Computed values

Mn2IrN in P-6m2; PBEsol; Debye temperature from elastic wave velocities 585.2 K
BeLa₃LuS₇ in P6₃, sulfur-site antimony (site 1 of 3), sublattice concentration 1/14; r2SCAN; net magnetic moment of the simulation cell (spin only) 1 Bohr magnetons; maximum spin magnetic moment on a single atom 0.290 Bohr magnetons
ZrOsAs in P-62m, (10-10) surface, 11.3 Å film; HSE06 (remark: doubtful: it includes the strain energy of another functional's geometry); specific surface energy 2.28 J/m^2
YZrMo₄ in F-43m, neutral vacant molybdenum site, 24 atoms/cell; r2SCAN; density of states within about 0.4 eV of the Fermi energy 0.957 states/eV per atom
Fe₂B₂O₅ in P-1, neutral iron on the boron site (site 1 of 2), 36 atoms/cell; LDA; density of states within about 0.4 eV of the Fermi energy 0.404 states/eV per atom; spin polarisation in the vicinity of the Fermi level -78.31 %; net magnetic moment of the simulation cell (spin only) 37 Bohr magnetons; maximum spin magnetic moment on a single atom 3.757 Bohr magnetons
Pd₆CuGa in P4/mmm, neutral copper on the palladium site (site 1 of 2), 32 atoms/cell; HSE06; density of states within about 0.4 eV of the Fermi energy 0.617 states/eV per atom
β-RbCrCl3 in C2/m; MACE-MPA-0 (machine-learned potential) (remark: not the ground state); ΔE_f -1.49 eV atom⁻¹
CoTeI in Pmmn, sheet, 3 layers; rVV10; electron work function 5.27 eV
Pt₅SSe₄Te₅ in P3m1, selenium-site bromine (site 4 of 4), sublattice concentration 1/12; optB88-vdW (remark: doubtful: it includes the strain energy of another functional's geometry); energy of substitution -0.06 eV
Ta₂Nb₂SeS₁₁ in Pm; vdW-DF-C09 (remark: doubtful: it includes the strain energy of another functional's geometry); formation energy referenced to the Pm phases of Ta₄SeS₁₁ and Nb₄SeS₁₁ -2.888 meV per atom
Mg₂HgZnSe₄ in I-42m; PET-OMat-S (machine-learned potential); cell volume per atom 26.9 A^3/atom
TiPdNiSn in F-43m, neutral Pd vacancy, 32-atom cell; PBEsol; density of states within about 0.4 eV of the Fermi energy 0.674 states/eV per atom